Simulation summary

With r²SCAN, we obtain for Mn on an Al site at the Al-terminated θ-CuAl2(001)/N-terminated WC-type TaN(0001) coincidence interface (substituting on the most compressed Al site, one solute atom per 1.08 nm², matched at 3:15 surface cells, rotated by 15°, TaN strained by 0.1% and -3.7%) (remark: not checked against measurements; an idealized interface, with no sites tried inside the TaN) a segregation energy from a substitutional site in bulk CuAl2 (negative if bound) of 0.56 eV.